Computed values

According to r2SCAN molecular dynamics, one impact of a neutral 35 eV Ar atom on NH2/NH-terminated amorphous Si3N4 after structural rearrangement (incidence ⊥ surface, N 1.12 Å off the incident axis at depth 4.2 Å, Si 0.41 Å off it at depth 5.2 Å, slab T = 0 K, depth from the top host atom (+ below, − above)) (remark: one trajectory, not a mean; a learned potential made the glass) has a projectile depth after 256.9 fs of -0.86 Å.